{"compound": "beta-Ga₂O₃ (010) (clean surface)", "system": "Cl atom (in ClMoO2; bonded to Mo, and to Ga of the surface) of reacted MoO2Cl2 (split into ClMoO2 (on Ga and O) and Cl (on Ga)), adsorbate coverage of 0.73 per nm²", "method": "PBEsol ΔSCF on r2SCAN+rVV10 geometries", "remark": "its lab check passed, but had no case like this; the surface is metastable, as it has a lower form; other products may be lower", "Cl 2p3/2 binding energy (referenced to the vacuum level of the adsorbate-free surface, calibrated to one measured line) [eV]": 205.00}
{"compound": "hydroxylated m-HfO₂(001) at a bridging OH coverage of 7.6 nm⁻²", "system": "Cl atom (bonded to Si, and to Hf of the surface; accepting an H bond from O; one of 2 alike) of intact adsorbed SiCl4, adsorbate coverage of 0.95 per nm²", "method": "r2SCAN ΔSCF on r2SCAN+rVV10 geometries", "remark": "its lab check passed, but had no case like this", "Cl 2p3/2 binding energy (referenced to the vacuum level of the adsorbate-free surface, calibrated to one measured line) [eV]": 203.93}
{"compound": "hydroxylated α-Al₂O₃ (0001) facet with bridge-bonded OH at a surface concentration of 15.3/nm²", "system": "Cl atom (in Cl4Si2; bonded to Si) of the adsorbed product of the step O-H* + O-Si(SiCl3)Cl2* → (O)2Si(SiCl3)Cl* + HCl (earlier: Si2Cl6 binds at O-H and loses Cl as HCl; SiCl3 = trichlorosilyl), adsorbate coverage of 0.73 per nm²", "method": "HSE06 ΔSCF on r2SCAN+rVV10 geometries", "remark": "its lab check passed, but had no case like this; the product may have lower forms", "Cl 2p3/2 binding energy (referenced to the vacuum level of the adsorbate-free surface, calibrated to one measured line) [eV]": 203.55}
{"compound": "pristine rhodium (111) substrate", "system": "Cl atom (bonded to W, and to Rh of the surface; one of 2 alike) of intact adsorbed WCl5, adsorbate coverage of 1.01 per nm²", "method": "PBEsol ΔSCF on r2SCAN+rVV10 geometries", "remark": "its lab check passed, but had no case like this; includes a rearrangement of the slab; may be in another magnetic state; at best metastable, as a reacted form is lower", "Cl 2p3/2 core-level binding energy relative to EF (calibrated against one experimental peak) [eV]": 198.67}
{"compound": "F/a-SiO₂ at 4.1 F atoms nm⁻²", "system": "Cl atom (bonded to Al) of intact adsorbed AlMe2Cl, adsorbate coverage of 0.69 per nm²", "method": "PBEsol ΔSCF on r2SCAN+rVV10 geometries", "remark": "its lab check passed, but had no case like this; one small patch, and a learned potential made the glass; the surface is metastable, as it has a lower form; at best metastable, as a reacted form is lower", "Cl 2p3/2 binding energy (referenced to the vacuum level of the adsorbate-free surface, calibrated to one measured line) [eV]": 204.41}